Computed values

cubic FeSi (110) covered by cubic AlP (110) was studied in r²SCAN+rVV10 with HSE06 band edges, where its valence offset (film less substrate) equals -0.923 eV and its conduction offset (film less substrate) equals -0.114 eV.

cubic GaAs (111)B covered by trigonal CaZn₂As₂ (0001) was studied in r²SCAN+rVV10 with HSE06 band edges, where its valence offset (film less substrate) equals 0.795 eV and its conduction offset (film less substrate) equals 0.703 eV.